When interstitial Mg at the threading mixed (a+c) dislocation in gallium nitride (space group P63mc, hexagonal) (1/3⟨11-23⟩ dislocation on (1-100), line parallel to [0001], energetically preferred core among those found, defect–defect distance along the line 10.4 Å) is calculated with dielectric-dependent r²SCAN hybrid on r²SCAN geometries (remark: the same calculation in r2SCAN missed its lab check in Si; the core shifts or is rebuilt, so it depends on the defects' spacing; may not be converged with the cell's size), the binding energy to the dislocation (positive if they attract, Fermi level at mid-gap, charge 0 at the core and +2 in the bulk) is 4.24 eV.